Simulation summary

monoclinic YCuSe₂ (yttrium copper selenide) (C2/m) / PET-OMAD-S (machine-learned potential) (remark: without LO-TO splitting) / highest zone-center phonon: 207 cm-1
MgO (Fm-3m), +2.4% biaxial strain in the (110) plane / DFT (PBEsol) / energy relative to the unstrained cell: 11.31 meV/atom / mean in-plane stress, positive in tension: 8.351 GPa
rhombohedral SiSbSe₃ (R3̄) / rVV10 / shear modulus (Hill average): 14.67 GPa / Young's modulus (Hill average): 37.91 GPa / elastic constant C11: 74.98 GPa / elastic constant C12: 28.57 GPa / elastic constant C13: 15.32 GPa / elastic constant C33: 33.26 GPa
MgScTi (I4mm) / LDA+SOC / volume: 20 Å³/atom
hexagonal YNiP (yttrium nickel phosphide) (P6₃/mmc) / TPSS / volume: 17 Å³/atom
rhombohedral Al₇P₅Sb₂ (R3m) / DFT (r2SCAN) / formation energy: -0.5 eV/atom
rhombohedral magnesium metastannate (R32) / MS0 / formation energy: -2.3 eV/atom
Ti2Pt2AlSb (I-42d) / PET-OMat-S (machine-learned potential) / volume: 19 Å³/atom
orthorhombic Mg₂HgZnSe₄ (magnesium mercury zinc selenide) (Pmm2) / DFT (r2SCAN) / formation energy: -1.0 eV/atom
monoclinic Ga₂Al₄N₃P₃ (Cm) / TPSS (remark: doubtful: it includes the strain energy of another functional's geometry) / formation energy: -0.7 eV/atom
orthorhombic platinum diantimonide (Pnnm) / DFT (r2SCAN) / lowest optical phonon at the zone centre (negative if imaginary): 78.18 cm⁻¹
tetragonal zinc tin antimonide (P4̄m2) / DFT (r2SCAN) / volume: 32 Å³/atom